Computed values

The initial uptake of MoCl5 after the inhibitor N,N-dimethylaniline (100 Pa; a layer with a one-molecule gap in each cell wherever it stays) on clean W(110) vs. a-Si3N4 bearing 4.3 NH2/nm² and 4.3 NH/nm² (precursor partial pressure 10 Pa) was studied in transition-state theory on rev-vdW-DF2//r2SCAN+rVV10 (no better than guessing on published processes) (remark: this method missed its lab check on sticking probabilities; first steps on ideal surfaces, not a film's selectivity; one patch of a glass that a learned potential made; the limits are for a further step that takes 1 s or no time; the slab has a lower form; this approach missed its lab check on selectivity; uptake on Si3N4 may be too high; uptake on W(110) may be too high), where its lower limit of log10 of the uptake rate on W(110) over that on Si3N4 (550 °C) equals 0.4 and its upper limit of log10 of the uptake rate on W(110) over that on Si3N4 (550 °C) equals 1.4.